Calculated properties

We ran PBEsol on the band of the Si-O stretch of OH bonded to Si (mixed with the bend of OH bonded to Si; motion of the slab's own bonds; the higher in wavenumber of 2 such; 2 modes per cell) at the reacting site before the step O-H* + (O)2MoCl3* → (O)3MoCl2* + HCl (earlier: MoCl5 binds at O-H and loses Cl as HCl, then the grafted group loses Cl as HCl to another O-H) on amorphous SiO2 with a surface OH density of 4.1 nm⁻² (1.5 nm² per periodic cell) (remark: not checked against measurements; one small patch, and a learned potential made the glass) and found that its I_IR per cell (E ⊥ surface) is 130 km/mol.